| compound | system | functional | remark | result |
|---|---|---|---|---|
| amorphous HfO$_2$ surface bearing 6.7 OH groups per nm² | reaction [C2H3O2]* + HfCp2Me2 → Me* + [C2H3O2]Hf(C5H5)2Me* (HfCp2Me2 = bis(cyclopentadienyl)dimethylhafnium) at a full inhibitor layer of acetic acid (bound by AcOH + OH* → C2H3O2* + H2O; 6.7 per nm²), less one molecule per cell,, 1.19 nm² supercell | HSE06-D3(BJ)//r²SCAN+rVV10 | not checked against measurements; one patch of a glass that a learned potential made | reaction energy to the adsorbed products, relative to the separated reactants 0.54 eV |
| N(CH$_3$)$_2$ on β-Mo$_2$N(001) with both Mo and N atoms in the terminating layer | - | rev-vdW-DF2 | this method missed its lab check | ΔE$_{form}$ with CH$_4$, NH$_3$ and H$_2$ gases as the energy reference 0.80 eV |